cubic nickel diarsenide, at the r2SCAN equilibrium geometry / r2SCAN + Boltzmann transport with a constant mean free path (remark: this method missed its lab check) / apparent carrier density 1/(e·abs(⟨R_H⟩)) at 295 K: 0.378 ×10²² cm⁻³ / carrier Hall mobility normalised to a mean free path of 1 nm at 295 K: 4.57 cm2/V·s